| crystal | space group | theory | result | experimental value |
|---|---|---|---|---|
| Sr3CaBr8 | I4/mmm | r2SCAN | formation energy from the elements -2.48 eV per atom | - |
| Sr2SiO4 | Fddd | PBEsol | formation energy from the elements -3.07 eV per atom | Sr2SiO4 (phase not stated): formation enthalpy = -2304.5 kJ/mol (298 K) |
| PtSeBr2 | P21/m, No. 11 | rVV10 | computed smallest direct gap 1.165 eV | - |
| HgAgLiSiSe3Te | P1, No. 1 | r2SCAN | formation energy from the elements -0.52 eV per atom | - |